First-principles data

Crystal & Space group & System & Functional & Electron affinity [eV] \\
\hline
alpha-PbO & - & nanosheet, thickness of 2 layers & r2SCAN meta-GGA & 2.1 \\
As2 Ga3 Sb1 & Imm2 & (010)-oriented surface, d$_{slab}$ = 18.5 Å & HSE06@PBE & 3.7 \\
S3 Se1 Zn4 & P3m1 & (11-20)-oriented surface, d$_{slab}$ = 9.5 Å & DFT-LDA & 3.8 \\
γ-CuCl & - & (110)-oriented surface, d$_{slab}$ = 11.2 Å & HSE06 hybrid DFT & 3.5 \\